{"formula": "Na2(HPO3F)2·5H2O", "sg": "C2/c", "xc": "r²SCAN+rVV10", "elastic stiffness constant C11 [GPa]": 64.0, "elastic stiffness constant C12 [GPa]": 25.8, "elastic stiffness constant C13 [GPa]": 18.0, "elastic stiffness constant C22 [GPa]": 34.5, "elastic stiffness constant C23 [GPa]": 12.3, "elastic stiffness constant C33 [GPa]": 28.0}
{"formula": "Mn3Fe(PO4)4", "sg": "Pm", "xc": "r²SCAN+U", "elastic stiffness constant C11 [GPa]": 116, "elastic stiffness constant C12 [GPa]": 0.9, "elastic stiffness constant C13 [GPa]": 33.5, "elastic stiffness constant C22 [GPa]": 173, "elastic stiffness constant C23 [GPa]": -10.8, "elastic stiffness constant C33 [GPa]": 144}
{"formula": "NbRhPt4", "sg": "Cmmm", "xc": "r²SCAN", "elastic stiffness constant C44 [GPa]": 103, "elastic stiffness constant C55 [GPa]": 135, "elastic stiffness constant C66 [GPa]": 114}
{"formula": "ZnAl4S7", "sg": "Pmn21", "xc": "r²SCAN+rVV10", "elastic stiffness constant C11 [GPa]": 58.7, "elastic stiffness constant C12 [GPa]": 17.5, "elastic stiffness constant C13 [GPa]": 7.2, "elastic stiffness constant C22 [GPa]": 54.6, "elastic stiffness constant C23 [GPa]": 8.2, "elastic stiffness constant C33 [GPa]": 83.7}
{"formula": "HoZn3", "sg": "Pnma", "xc": "r²SCAN", "elastic stiffness constant C44 [GPa]": 46.1, "elastic stiffness constant C55 [GPa]": 49.5, "elastic stiffness constant C66 [GPa]": 64.6}
{"formula": "Sr2InS4", "sg": "P-1", "xc": "r²SCAN+rVV10", "elastic stiffness constant C24 [GPa]": 1.9, "elastic stiffness constant C25 [GPa]": -0.6, "elastic stiffness constant C26 [GPa]": -1.0, "elastic stiffness constant C34 [GPa]": -11.7, "elastic stiffness constant C35 [GPa]": 0.1, "elastic stiffness constant C36 [GPa]": -0.1}
{"formula": "Sn4AsTe2S", "sg": "P2/m", "xc": "r²SCAN+rVV10", "elastic stiffness constant C44 [GPa]": 42.0, "elastic stiffness constant C55 [GPa]": 38.1, "elastic stiffness constant C66 [GPa]": 27.3, "elastic stiffness constant C15 [GPa]": -14.2, "elastic stiffness constant C25 [GPa]": 16.1, "elastic stiffness constant C35 [GPa]": -0.5}
{"formula": "NaMo3Se3", "sg": "P63/m", "xc": "r²SCAN", "elastic stiffness constant C11 [GPa]": 40.8, "elastic stiffness constant C12 [GPa]": 21.9, "elastic stiffness constant C13 [GPa]": 15.7, "elastic stiffness constant C33 [GPa]": 267, "elastic stiffness constant C44 [GPa]": 13.9}
{"formula": "Y2Rh2In", "sg": "C2/c", "xc": "r²SCAN", "elastic stiffness constant C11 [GPa]": 150, "elastic stiffness constant C12 [GPa]": 78.3, "elastic stiffness constant C13 [GPa]": 77.0, "elastic stiffness constant C22 [GPa]": 142, "elastic stiffness constant C23 [GPa]": 86.0, "elastic stiffness constant C33 [GPa]": 147}
{"formula": "Sr2Al3O6F", "sg": "P-1", "xc": "r²SCAN", "elastic stiffness constant C24 [GPa]": 2.2, "elastic stiffness constant C25 [GPa]": -0.6, "elastic stiffness constant C26 [GPa]": -6.5, "elastic stiffness constant C34 [GPa]": 2.0, "elastic stiffness constant C35 [GPa]": -3.8, "elastic stiffness constant C36 [GPa]": -0.8}
{"formula": "Ta7In", "sg": "Cmmm", "xc": "r²SCAN", "elastic stiffness constant C11 [GPa]": 246, "elastic stiffness constant C12 [GPa]": 142, "elastic stiffness constant C13 [GPa]": 158, "elastic stiffness constant C22 [GPa]": 260, "elastic stiffness constant C23 [GPa]": 142, "elastic stiffness constant C33 [GPa]": 263}
{"formula": "W2CoPt", "sg": "I4/mmm", "xc": "r²SCAN", "elastic stiffness constant C11 [GPa]": 356, "elastic stiffness constant C12 [GPa]": 272, "elastic stiffness constant C13 [GPa]": 213, "elastic stiffness constant C33 [GPa]": 441, "elastic stiffness constant C44 [GPa]": 173, "elastic stiffness constant C66 [GPa]": 240}
{"formula": "Y3RhIr2Ga2Sn", "sg": "Amm2", "xc": "r²SCAN", "elastic stiffness constant C44 [GPa]": 28.1, "elastic stiffness constant C55 [GPa]": 51.1, "elastic stiffness constant C66 [GPa]": 59.0}
{"formula": "ZrIrGa", "sg": "P-62m", "xc": "r²SCAN", "elastic stiffness constant C11 [GPa]": 284, "elastic stiffness constant C12 [GPa]": 127, "elastic stiffness constant C13 [GPa]": 159, "elastic stiffness constant C33 [GPa]": 182, "elastic stiffness constant C44 [GPa]": 86.7}
{"formula": "laitakarite (Bi4Se3)", "sg": "R-3m", "xc": "r²SCAN+rVV10", "elastic stiffness constant C11 [GPa]": 83.0, "elastic stiffness constant C12 [GPa]": 26.9, "elastic stiffness constant C13 [GPa]": 27.3, "elastic stiffness constant C33 [GPa]": 39.0, "elastic stiffness constant C44 [GPa]": 24.7, "elastic stiffness constant C14 [GPa]": 13.5}
{"formula": "VSbO2F6", "sg": "P-1", "xc": "r²SCAN+rVV10", "elastic stiffness constant C44 [GPa]": 12.5, "elastic stiffness constant C55 [GPa]": 15.3, "elastic stiffness constant C66 [GPa]": 17.3, "elastic stiffness constant C14 [GPa]": 0.6, "elastic stiffness constant C15 [GPa]": -0.1, "elastic stiffness constant C16 [GPa]": -4.4}